Simulation summary

When the gas-phase reaction between VOCl3 and SiH2Cl2 yielding the addition product V(SiH2ClO)Cl4 is calculated with ωB97X-D3(BJ), the Si-Cl distance (broken bond, in the product) is 4.31 Å, the Si-Cl Mayer bond order (broken bond, in the product) is 0.00, the V-Cl distance (new bond in the product) is 2.16 Å, the V-Cl Mayer bond order (new bond in the product) is 1.17, the Si-O distance (new bond in the product) is 1.69 Å and the Si-O Mayer bond order (new bond in the product) is 0.88.